Within r2SCAN+rVV10, a surface Ga atom (bonded to 5 O; 4.8 Å below the adsorbate-free surface's top heavy atom) beside the adsorbed product of the step O-H* + O-Ta(NMe2)4* → (O)2Ta(NMe2)3* + HNMe2 (earlier: Ta(NMe2)5 binds at O-H and loses NMe2 as HNMe2) on am-InGaZnO4 with a surface OH concentration of 6.9 per nm² (surface concentration Γ = 0.86 nm⁻²) (remark: one small patch, and a learned potential made the glass; the surface is metastable, as it has a lower form; the product may have lower forms) is found to have a Ga-O bond length (min) of 1.82 Å and a largest bonded Ga–O distance of 2.22 Å.